Computed values

Formula & Symmetry & Case & Functional & Result \\
\hline
Pt2Zn4AlSi & P-6m2 & - & PET-OMAD-S (machine-learned potential) & volume 15 Å³ per atom \\
SbSeCl & C2/m & 2D slab, thickness 1 layer & r2SCAN+D3(BJ)-ATM & energy of formation -0.6 eV per atom \\
Ba2SrMg & P4mm & - & DFT-PBEsol & volume 47 Å³ per atom \\
La2RhPtZn4 & Amm2 & - & DFT-r2SCAN & density of states within about 0.4 eV of the Fermi level 0.443 states/eV per atom \\